When Cu2RhBr6 in C2/m is calculated with r2SCAN+rVV10, the cell volume per atom is 24 Å³ per atom.